Crystal; Symmetry; Case; Theory; Density of states within about 0.2 eV of the Fermi energy [states/eV per atom]; Spin polarization P close to the Fermi level [%]; Maximum spin magnetic moment on a single atom [μ_B]; E_strain [meV/atom]; Shearing stress [GPa]
Mn2FeCoNi2; P3m1; +3% [11-20]/[1-100] shear strain; DFT (PBEsol); 1.450; -23.34; 3.089; 2.599; 2.472